DFT results

Within MACE-MPA-0 (machine-learned potential), Fe4Ni (space group Fmmm) (-2% biaxial strain in the (001) plane) is found to have an energy relative to the unstrained cell of 10.41 meV/atom and a mean in-plane stress, positive in tension of -7.316 GPa.
orthorhombic EuZnSiSe4 (space group Ama2, orthorhombic) (ε_biax = +1% in the (010) plane) was studied in PET-OMat-S (machine-learned potential), where its energy relative to the unstrained cell equals 0.997 meV/atom and its mean in-plane stress, positive in tension equals 0.550 GPa.
Within GGA-PBEsol, trigonal Ba3O2Se (space group P-3m1, trigonal) is found to have a bulk modulus of 59 GPa.
Within GGA-PBE, BaCaTi2O6 (space group P4/mmm) (+1.8% shear strain between [110] and [001]) (remark: doubtful) is found to have a hole mass (harmonic mean over directions) of 1.257 m_e.
Within GGA-PBE, B2 TiPd (remark: doubtful: the cell is unstable against strain in DFT) is found to have an elastic constant C11 of 136.3 GPa, an elastic constant C12 of 160.4 GPa and an elastic constant C44 of 46.40 GPa.
monoclinic W2Mo2S7Se (space group Pm, monoclinic) (ε_biax = -1.6% in the (001) plane) was studied in vdW-DF2, where its hole mass (harmonic mean over directions) equals 0.851 m_e.
KGaCl2Br2 (space group C2/m) (on the lattice of TlGaCl2Br2) was studied in rev-vdW-DF2, where its calculated band gap equals 1.57 eV.
monoclinic HfPtSe4 (space group C2/m, monoclinic) ((100) biaxial strain, ε∥ = +2%, ε⊥ = 0) was studied in rev-vdW-DF2, where its energy relative to the unstrained cell equals 6.513 meV/atom and its mean in-plane stress, positive in tension equals 2.228 GPa.
Within SevenNet-0 (machine-learned potential), monoclinic RuCo2Cu (space group C2/m, monoclinic) (remark: not the ground state; without LO-TO splitting) is found to have a highest zone-center phonon frequency of 248 cm⁻¹.
inverse spinel cadmium indium oxide (space group Imma, orthorhombic) (ε_biax = -0.75% in the (001) plane) was studied in GGA-PBEsol (remark: doubtful: the gap is so narrow that the bands may be crossed or inverted), where its calculated smallest direct gap equals 0.021 eV.
Within GGA-PBE, orthorhombic PbGeO2S2 (space group Cmmm, orthorhombic) is found to have a lattice constant a of 6.543 Å, a lattice constant b of 8.682 Å, a lattice constant c of 3.715 Å, a density of 5.916 g/cm³ and a mean distance to the nearest neighbour of 2.138 Å.
tetragonal V2ZnAl (space group P4/mmm, tetragonal) (lattice parameters set to Mn2ZnAl values) was studied in GGA-PBEsol, where its mean distance to the nearest neighbour equals 2.581 Å and its mean distance from the V site to its 12 nearest neighbours equals 2.627 Å.
Within SevenNet-l3i5 (machine-learned potential), wurtzite beryllium telluride (ε_biax = -2.4% in the (0001) plane) is found to have a volume of 22.1 Å³ per atom.
tetragonal SnMgO2 (space group P4/nmm, tetragonal) was studied in GGA-PBE, where its lattice constant a equals 3.129 Å, its lattice constant c equals 11.66 Å, its density equals 5.091 g/cm³ and its mean distance to the nearest neighbour equals 2.157 Å.
SbGaAs2 (space group R3m) was studied in GGA-PBEsol, where its lowest optical phonon at the zone centre (negative if imaginary) equals 21.44 cm⁻¹.
A sheet of GeSb2Se2Te2 (+0.75% uniaxial strain along a shortest lattice vector) was studied in HSE06@PBE, where its calculated band gap equals 0.82 eV.